We ran r2SCAN on r2SCAN+rVV10 geometries on a surface Ti atom (bonded to 5 N, and to O of the adsorbate; level with the adsorbate-free surface's top heavy atom; one of 3 alike) beside reacted MeSO3H (split into CH3O2S (on Ti) and OH (on Ti)) on bare TiN (100) substrate (θ = 0.86 nm⁻²) (remark: other products may be lower) and found that its initial-state Bader charge of Ti (no core hole) is 1.94 e, its Bader charge of Ti with the core hole (hole charge included) is 1.56 e and its spread of the Ti 2p3/2 initial-state shifts across like atoms (highest minus lowest) is 0.25 eV.